Simulation summary

Calculations on the band of the Si-Si stretch of Si bonded to three C and Si (mixed with the motion of the slab's own bonds; one mode per cell) at the reacting site after the step SiMe3Cl → SiMe3* + Cl* on p(2×2) asymmetric-dimer phase of bare Si(100) (supercell cross-section 1.2 nm²) with DFT-PBEsol (remark: the product may have lower forms) yield a harmonic frequency ω of 445 cm^-1.